r2SCAN+rVV10 gives WOCl4 adsorbed on bare Cu(111) (coverage 1.14 per nm², intact) (remark: partly dissociated, with a bond stretched by over 18%) a shortest bond from adsorbate W to surface Cu of 2.61 angstrom, a shortest bond from adsorbate Cl to surface Cu of 2.37 angstrom, a shortest bond from adsorbate O to surface Cu of 2.13 angstrom, a largest change in W-Cl bond length on adsorption of 0.491 angstrom and a largest change in W-O bond length on adsorption of 0.041 angstrom.